Relaxed structures from a DFT study of the reaction Ni(CO)4* → Ni(CO)3* + CO* on Ni-terminated δ-Ni2Si(100) (axes b < a < c) precovered with 3.8 CO per nm²

They can include metastable forms and reference structures, such as a clean host or a free molecule. Learned potentials proposed many of the starting structures, and made any amorphous part.

A slab (C4Ni48O4Si24), relaxed in rev-vdW-DF2 with the first 32 atoms held:
80
Lattice="10.2355 0 0 -0.551 10.2207 0 0 0 25" pbc="T T F"
Ni 0.311 1.679 6
Ni 7.85 4.234 6
Ni 5.154 6.789 6
Ni 2.457 9.344 6
Ni 4.737 0.949 6.646
Ni 2.041 3.504 6.646
Ni 9.58 6.059 6.646
Ni 6.883 8.614 6.646
Si 9.008 0.055 6.872
Si 6.311 2.61 6.872
Si 3.615 5.165 6.872
Si 0.918 7.72 6.872
Si 2.542 1.332 7.232
Si -0.155 3.887 7.232
Si 7.384 6.443 7.232
Si 4.687 8.998 7.232
Ni 8.507 2.226 7.459
Ni 5.81 4.782 7.459
Ni 3.114 7.337 7.459
Ni 0.417 9.892 7.459
Ni 6.777 0.401 8.104
Ni 4.081 2.956 8.104
Ni 1.384 5.511 8.104
Ni 8.923 8.067 8.104
Ni 0.762 2.154 8.508
Ni 8.3 4.709 8.508
Ni 5.604 7.264 8.508
Ni 2.907 9.819 8.508
Ni 9.268 0.329 9.154
Ni 6.571 2.884 9.154
Ni 3.874 5.439 9.154
Ni 1.178 7.994 9.154
Si 4.999 1.221 9.31
Si 2.304 3.78 9.299
Si 9.837 6.341 9.315
Si 7.146 8.884 9.325
Si 3.354 7.591 9.725
Si 8.737 2.468 9.793
Si 6.026 5.016 9.798
Si 0.646 10.126 9.791
Ni 2.771 1.571 9.902
Ni 0.102 4.161 9.899
Ni 7.609 6.682 9.917
Ni 4.926 9.244 9.905
Ni 9.326 8.513 10.527
Ni 7.193 0.817 10.576
Ni 4.486 3.364 10.569
Ni 1.875 6.058 10.692
Ni 7.891 4.273 11.047
Ni 0.351 1.724 11.053
Ni 5.09 6.814 11.064
Ni 2.487 9.28 11.07
Ni 4.694 0.909 11.521
Ni 2.03 3.496 11.509
Ni 9.572 6.04 11.532
Ni 6.847 8.565 11.545
Si 2.521 1.312 12.214
Ni 8.48 2.196 12.237
Si 6.238 2.525 12.169
Si -0.177 3.858 12.19
Ni 5.788 4.747 12.223
Si 3.549 5.108 12.171
Si 7.363 6.413 12.242
Si 0.863 7.654 12.214
Si 4.67 8.977 12.201
Ni 0.383 9.866 12.223
Si 8.38 10.191 12.211
Ni 3.125 7.336 12.663
Ni 8.891 8.016 12.868
Ni 6.735 0.36 12.968
Ni 4.045 2.927 12.961
Ni 1.31 5.428 13.022
C 3.325 7.613 14.4
C 6.657 0.337 14.734
C 4.037 2.875 14.73
C 1.19 5.177 14.771
O 3.445 7.794 15.53
O 6.608 0.325 15.883
O 4.048 2.846 15.879
O 1.117 4.999 15.905
